Ni3Cu3Sn2 (Pmm2) | MACE-MPA-0 (machine-learned potential) | polycrystalline shear modulus in the Voigt-Reuss-Hill approximation 47.14 GPa | Young's modulus (Voigt–Reuss–Hill average) 126.3 GPa | ν (Hill average) 0.340 | longitudinal sound speed in the polycrystalline material 4.593 km/s | polycrystalline shear wave velocity 2.262 km/s | θ_D from elastic constants 316.7 K